DFT results

Task: estimate the SCAN result for KNa2YBr5Cl (P1) (remark: doubtful: it includes the strain energy of another functional's geometry).
Answer: energy of mixing from KNa2YCl6 and KNa2YBr6 in the R3 structure -1.616 meV/atom

Q: What does r2SCAN meta-GGA give for KNa2YBrCl5 (P1)?
A: The energy of mixing from KNa2YCl6 and KNa2YBr6 in the R3 structure is -1.252 meV/atom.